Simulation summary

r²SCAN + spin-orbit coupling run on cesium palladium hydride (Cs₃PdH₅) (P4/mbm), electrons finished: Seebeck coefficient at 300 K (doping 1e+18 per cm³) = -557 μV/K, Seebeck coefficient at 300 K (doping 1e+19 per cm³) = -359 μV/K, Seebeck coefficient at 300 K (doping 1e+20 per cm³) = -172 μV/K, Seebeck coefficient at 300 K (doping 1e+21 per cm³) = -63 μV/K
HSE06 + spin-orbit coupling run on SnSO₄ (stannous sulfate) (Pnma), electrons finished: Seebeck coefficient at 300 K (doping 1e+18 per cm³) = -552 μV/K, Seebeck coefficient at 300 K (doping 1e+19 per cm³) = -355 μV/K, Seebeck coefficient at 300 K (doping 1e+20 per cm³) = -170 μV/K, Seebeck coefficient at 300 K (doping 1e+21 per cm³) = -61 μV/K
HSE06 + spin-orbit coupling run on Mg₄Se₃S (Pm3̄m), electrons finished: Seebeck coefficient at 300 K (doping 1e+18 per cm³) = -341 μV/K, Seebeck coefficient at 300 K (doping 1e+19 per cm³) = -159 μV/K, Seebeck coefficient at 300 K (doping 1e+20 per cm³) = -72 μV/K
r²SCAN + spin-orbit coupling run on Hf2ZrNi4Sb4 (I-42m), electrons (remark: The undoped crystal's own electrons and holes change the coefficient by 10 μV/K or more up to 10¹⁸ per cm³ at 600 K and up to 10¹⁹ at 900 K, and the second set's often at heavier doping and lower temperature too. Those values hang on the gap, and on giving electrons and holes the same relaxation time. HSE06 gives these bands a gap of 0.87 eV) finished: Seebeck coefficient at 300 K (doping 1e+18 per cm³) = -579 μV/K, Seebeck coefficient at 300 K (doping 1e+19 per cm³) = -381 μV/K, Seebeck coefficient at 300 K (doping 1e+20 per cm³) = -192 μV/K, Seebeck coefficient at 300 K (doping 1e+21 per cm³) = -62 μV/K
HSE06 + spin-orbit coupling run on SrAlO(BO₃) (Pccn), electrons finished: Seebeck coefficient at 300 K (doping 1e+18 per cm³) = -405 μV/K, Seebeck coefficient at 300 K (doping 1e+19 per cm³) = -214 μV/K, Seebeck coefficient at 300 K (doping 1e+20 per cm³) = -71 μV/K
r²SCAN + spin-orbit coupling run on barium yttrium gold oxide (Ba₂YAuO₆) (Fm3̄m), electrons finished: Seebeck coefficient at 300 K (doping 1e+18 per cm³) = -648 μV/K, Seebeck coefficient at 300 K (doping 1e+19 per cm³) = -449 μV/K, Seebeck coefficient at 300 K (doping 1e+20 per cm³) = -252 μV/K, Seebeck coefficient at 300 K (doping 1e+21 per cm³) = -81 μV/K
HSE06 + spin-orbit coupling run on GeSiS₄ (I4̄), electrons finished: Seebeck coefficient at 300 K (doping 1e+18 per cm³) = -506 μV/K, Seebeck coefficient at 300 K (doping 1e+19 per cm³) = -310 μV/K, Seebeck coefficient at 300 K (doping 1e+20 per cm³) = -133 μV/K, Seebeck coefficient at 300 K (doping 1e+21 per cm³) = -38 μV/K
r²SCAN + spin-orbit coupling run on RbErS2 (R-3m), electrons finished: Seebeck coefficient at 300 K (doping 1e+18 per cm³) = -529 μV/K, Seebeck coefficient at 300 K (doping 1e+19 per cm³) = -332 μV/K, Seebeck coefficient at 300 K (doping 1e+20 per cm³) = -151 μV/K, Seebeck coefficient at 300 K (doping 1e+21 per cm³) = -41 μV/K
HSE06 + spin-orbit coupling run on lanthanum magnesium zinc sulfide (La₂MgZnS₅) (Cmc2₁), holes finished: Seebeck coefficient at 300 K (doping 1e+18 per cm³) = 477 μV/K, Seebeck coefficient at 300 K (doping 1e+19 per cm³) = 285 μV/K, Seebeck coefficient at 300 K (doping 1e+20 per cm³) = 140 μV/K, Seebeck coefficient at 300 K (doping 1e+21 per cm³) = 49 μV/K
r²SCAN + spin-orbit coupling run on yttrium tantalum oxide (YTa₃O₉) (P2₁/m), holes finished: Seebeck coefficient at 300 K (doping 1e+18 per cm³) = 744 μV/K, Seebeck coefficient at 300 K (doping 1e+19 per cm³) = 545 μV/K, Seebeck coefficient at 300 K (doping 1e+20 per cm³) = 348 μV/K, Seebeck coefficient at 300 K (doping 1e+21 per cm³) = 159 μV/K
r²SCAN + spin-orbit coupling run on FeSi-type RuGe, electrons (remark: The undoped crystal's own electrons and holes change the coefficient by 10 μV/K or more up to 10²⁰ per cm³ at 300 K, up to 10²¹ at 600 K and up to 10²¹ at 900 K, and the second set's often at heavier doping and lower temperature too. Those values hang on the gap, and on giving electrons and holes the same relaxation time. HSE06 gives these bands a gap of 0.52 eV) finished: Seebeck coefficient at 300 K (doping 1e+18 per cm³) = -63 μV/K, Seebeck coefficient at 300 K (doping 1e+19 per cm³) = -88 μV/K, Seebeck coefficient at 300 K (doping 1e+20 per cm³) = -245 μV/K, Seebeck coefficient at 300 K (doping 1e+21 per cm³) = -183 μV/K
r²SCAN + spin-orbit coupling run on barium gallium oxide (BaGa₄O₇) (C2/c), electrons finished: Seebeck coefficient at 300 K (doping 1e+18 per cm³) = -368 μV/K, Seebeck coefficient at 300 K (doping 1e+19 per cm³) = -181 μV/K, Seebeck coefficient at 300 K (doping 1e+20 per cm³) = -53 μV/K
HSE06 + spin-orbit coupling run on tetragonal sodium alanate, electrons finished: Seebeck coefficient at 300 K (doping 1e+18 per cm³) = -494 μV/K, Seebeck coefficient at 300 K (doping 1e+19 per cm³) = -301 μV/K, Seebeck coefficient at 300 K (doping 1e+20 per cm³) = -152 μV/K, Seebeck coefficient at 300 K (doping 1e+21 per cm³) = -79 μV/K
r²SCAN + spin-orbit coupling run on RbSb₄F₁₃ (I4/m), electrons finished: Seebeck coefficient at 300 K (doping 1e+18 per cm³) = -624 μV/K, Seebeck coefficient at 300 K (doping 1e+19 per cm³) = -426 μV/K, Seebeck coefficient at 300 K (doping 1e+20 per cm³) = -236 μV/K, Seebeck coefficient at 300 K (doping 1e+21 per cm³) = -78 μV/K
r²SCAN + spin-orbit coupling run on NaPTeO5 (P-1), holes finished: Seebeck coefficient at 300 K (doping 1e+18 per cm³) = 651 μV/K, Seebeck coefficient at 300 K (doping 1e+19 per cm³) = 454 μV/K, Seebeck coefficient at 300 K (doping 1e+20 per cm³) = 260 μV/K, Seebeck coefficient at 300 K (doping 1e+21 per cm³) = 89 μV/K
r²SCAN + spin-orbit coupling run on SrHfTeO₆ (P3̄1c), holes finished: Seebeck coefficient at 300 K (doping 1e+18 per cm³) = 714 μV/K, Seebeck coefficient at 300 K (doping 1e+19 per cm³) = 516 μV/K, Seebeck coefficient at 300 K (doping 1e+20 per cm³) = 320 μV/K, Seebeck coefficient at 300 K (doping 1e+21 per cm³) = 137 μV/K